With DFT (PBEsol), we obtain for a (112̄0)-oriented ordered ScTa₀.₅Nb₀.₅N₂ surface [No. 187] (6.2 Å thick film) a theoretical band gap of 0.00 eV.